DFT results

BaS2 [C2/c] | r2SCAN+rVV10 | pressure coefficient of the highest-frequency mode 2.8 cm-1/GPa | Grüneisen parameter of the highest-frequency mode 0.24 | lowest mode Grüneisen parameter γ_i, excluding modes below 50 cm-1 0.23 | elastic bulk modulus 40 GPa
TiPt8 [I4/mmm] | DFT-r2SCAN | pressure coefficient of the highest-frequency mode 2.3 cm-1/GPa | Grüneisen parameter of the highest-frequency mode 2.74 | lowest mode Grüneisen parameter γ_i, excluding modes below 50 cm-1 2.1 | elastic bulk modulus 264 GPa
La2Pd2O7 [Fd-3m, No. 227] | DFT-r2SCAN | pressure coefficient of the highest-frequency mode 6.3 cm-1/GPa | Grüneisen parameter of the highest-frequency mode 1.95 | lowest mode Grüneisen parameter γ_i, excluding modes below 50 cm-1 0.4 | elastic bulk modulus 178 GPa
CoPdP [P4/nmm, No. 129] | DFT-r2SCAN | pressure coefficient of the highest-frequency mode 2.9 cm-1/GPa | Grüneisen parameter of the highest-frequency mode 1.24 | lowest mode Grüneisen parameter γ_i, excluding modes below 50 cm-1 1.24 | elastic bulk modulus 195 GPa
MnGeOSe [P4/nmm] | r2SCAN+rVV10 | pressure coefficient of the highest-frequency mode 3.0 cm-1/GPa | Grüneisen parameter of the highest-frequency mode 0.17 | lowest mode Grüneisen parameter γ_i, excluding modes below 50 cm-1 -1.5 | elastic bulk modulus 46 GPa
Nb2Se3 [P21/m, No. 11] | DFT-r2SCAN | pressure coefficient of the highest-frequency mode 3.4 cm-1/GPa | Grüneisen parameter of the highest-frequency mode 0.75 | lowest mode Grüneisen parameter γ_i, excluding modes below 50 cm-1 0.33 | elastic bulk modulus 68 GPa
MgIn2N2 [R-3m, No. 166] | DFT-r2SCAN | pressure coefficient of the highest-frequency mode 5.2 cm-1/GPa | Grüneisen parameter of the highest-frequency mode 1.12 | lowest mode Grüneisen parameter γ_i, excluding modes below 50 cm-1 0.9 | elastic bulk modulus 115 GPa
ordered W0.75Mo0.25 [P4/mmm, No. 123] | DFT-r2SCAN | pressure coefficient of the highest-frequency mode 1.7 cm-1/GPa | Grüneisen parameter of the highest-frequency mode 2.04 | lowest mode Grüneisen parameter γ_i, excluding modes below 50 cm-1 1.1 | elastic bulk modulus 307 GPa